Calculated properties

InAgPd2Sc4 (C2/m) by DFT (r2SCAN) -> density of states within about 0.4 eV of the Fermi level 0.687 states/eV per atom
hexagonal NbB2, indium dopant on a niobium site, substituted fraction x = 1/8 by DFT (r2SCAN) -> density of states within about 0.4 eV of the Fermi level 0.342 states/eV per atom
Nb5As4 (I4/m) by DFT-PBEsol -> density of states within about 0.4 eV of the Fermi level 0.416 states/eV per atom
AgPtPdIrO6 (R3) by r2SCAN+D3(BJ)-ATM -> density of states within about 0.4 eV of the Fermi level 0.577 states/eV per atom
HgSn2MgTe4 (P2/m), neutral lithium interstitial defect, 32-atom simulation cell by hybrid DFT (HSE06) -> density of states within about 0.4 eV of the Fermi level 0.216 states/eV per atom
Ta12AgIr14 (Fmm2) by DFT (r2SCAN) -> density of states within about 0.4 eV of the Fermi level 0.649 states/eV per atom
Sr3HfV2O9 (P-3m1), Cr substituting for V, 1 in 4 by DFT-PBEsol -> density of states within about 0.4 eV of the Fermi level 0.251 states/eV per atom, spin polarisation near the Fermi level 15.20 %, net spin moment of the cell 4.033 μB, largest spin moment on one atom 2.073 μB
Ca6Pt5Ag (Cmmm) by hybrid DFT (HSE06) -> density of states within about 0.4 eV of the Fermi level 0.196 states/eV per atom
Cu4Te2S (P21/m) by r2SCAN+SOC -> density of states within about 0.4 eV of the Fermi level 0.457 states/eV per atom
Al6Ni2Co3Rh (C2/m) by DFT-PBEsol -> density of states within about 0.4 eV of the Fermi level 0.515 states/eV per atom, spin polarisation near the Fermi level 6.01 %, largest spin moment on one atom 0.389 μB
CaTa2Ru3 (P4/mmm) by DFT (LDA) -> density of states within about 0.4 eV of the Fermi level 0.585 states/eV per atom
V6PtNi (Pm-3) by DFT-PBEsol -> density of states within about 0.4 eV of the Fermi level 1.263 states/eV per atom